DFT results

La₂Pt₁₅Ag₂ in R3̄m, rhombohedral by DFT-r2SCAN → electrons per atom (filled shells, Ag 4d) 9.8, band centre from the Fermi level (filled shells, Ag 4d) -4.44 eV
Sc₃Ru₂PtGa₃ in P6̄2m, hexagonal by DFT-r2SCAN → electrons per atom (filled shells, Sc 3d) 1.8, band centre from the Fermi level (filled shells, Sc 3d) -2.16 eV, electrons per atom (filled shells, Ru 4d) 7.6, band centre from the Fermi level (filled shells, Ru 4d) -2.08 eV, electrons per atom (filled shells, Pt 5d) 8.9, band centre from the Fermi level (filled shells, Pt 5d) -3.90 eV
ScMgAuIn in F-43m by DFT-r2SCAN → electrons per atom (filled shells, In 5p) 3.0, band centre from the Fermi level (filled shells, In 5p) -2.79 eV
LiSiB6 in Cmce by DFT-r2SCAN → electrons per atom (filled shells, Si 3p) 2.6, band centre from the valence band top (filled shells, Si 3p) -2.75 eV, electrons per atom (filled shells, B 2p) 2.5, band centre from the valence band top (filled shells, B 2p) -4.83 eV
NaSn₂SbBr₈ in P2/m, monoclinic by r2SCAN+rVV10 → electrons per atom (filled shells, Br 4p) 5.4, band centre from the valence band top (filled shells, Br 4p) -2.79 eV
Rh₂Pd₂Pt in Cmcm, orthorhombic by DFT-r2SCAN → electrons per atom (filled shells, Rh 4d) 8.1, band centre from the Fermi level (filled shells, Rh 4d) -2.98 eV, electrons per atom (filled shells, Pd 4d) 9.2, band centre from the Fermi level (filled shells, Pd 4d) -2.74 eV, electrons per atom (filled shells, Pt 5d) 8.8, band centre from the Fermi level (filled shells, Pt 5d) -3.69 eV
C₁₆H₂₄N₂NiO₁₄S₂ in P1̄, triclinic by r2SCAN+rVV10 → electrons per atom (filled shells, N 2p) 1.9, band centre from the valence band top (filled shells, N 2p) -8.59 eV, electrons per atom (filled shells, H 1s) 0.5, band centre from the valence band top (filled shells, H 1s) -6.77 eV, electrons per atom (filled shells, Ni 3d) 8.2, band centre from the valence band top (filled shells, Ni 3d) -1.07 eV
C₃H₇Br₂NO₂Pb in P2₁/c, monoclinic by r2SCAN+rVV10 → electrons per atom (filled shells, Pb 6p) 1.0, band centre from the valence band top (filled shells, Pb 6p) -2.94 eV, electrons per atom (filled shells, C 2p) 2.5, band centre from the valence band top (filled shells, C 2p) -5.90 eV, electrons per atom (filled shells, O 2p) 4.7, band centre from the valence band top (filled shells, O 2p) -4.05 eV